DFT results

| compound | symmetry | case | method | remark | result | lab value |
|---|---|---|---|---|---|---|
| cubic Ga4Ni4Eu3 | I-43m, No. 217 | - | PBE+U | - | unit cell dimension a 7.524 Å | a = 7.501 Å (Na3Pt4Ge4 type) |
| tetragonal Ti4LaBa2LiO12 | I4/mmm, No. 139 | - | SevenNet-l3i5 (machine-learned potential) | without LO-TO splitting | highest Γ-point phonon frequency 793 cm⁻¹ | - |
| monoclinic Cu3NbLi4O8 | C2/m, No. 12 | - | SevenNet-l3i5 (machine-learned potential) | - | E_f -1.51 eV/atom | - |
| orthorhombic TiZrPbSnO6 | Pmm2, No. 25 | - | MACE-MPA-0 (machine-learned potential) | doubtful: it relaxed to a cell whose proportions differ from the given one's by over 8% | E_f -2.52 eV/atom | - |
| K3Cl2Br | P-6m2 | on the lattice of Rb3Cl2Br | GGA-PBE | - | avg. NN distance rNN 3.388 Å; average of the 6 shortest interatomic distances from the K site 3.408 Å | - |
| Y2CdS4 | I-42d | on the lattice of La2CdS4 | GGA-PBE | - | computed Eg 1.71 eV | - |
| Pb2Sn2S2TeSe | Pmm2 | +3% biaxial strain in the (001) plane, other dimensions held | LDA | - | computed Eg 0.00 eV | - |
| orthorhombic ordered Ba0.5Sr0.5CaSn | Pmn21, No. 31 | [001]–[100] shear strain: +3.6% | LDA | doubtful: the gap is so narrow that the bands may be inverted | harmonic average of the effective mass of holes over crystal directions 0.371 mₑ | - |
| orthorhombic antimony(III) selenide | Pnma, No. 62 | +1.5% biaxial (100) strain at constant perpendicular cell length | HSE06@PBE | - | computed Eg 1.27 eV | unstrained Sb2Se3 (orthorhombic, Pnma): band gap = 1.2 eV (0 K, approximate) |
| tetragonal PbTiCa2O6 | P4/mmm, No. 123 | - | TPSS | - | E_f -2.29 eV/atom | - |
| tetragonal ordered Fe3Sn0.5Ge0.5C | P4/mmm, No. 123 | - | GGA-PBEsol | - | mean density of states in a window of roughly ±0.2 eV centred on EF 0.867 states/eV per atom | - |
| hexagonal tungsten(IV) sulfide | P63/mmc, No. 194 | +4.5% [1-100] uniaxial strain | r2SCAN+rVV10 | - | lowest ω_opt(Γ) (< 0 if imaginary) 23.45 cm⁻¹ | - |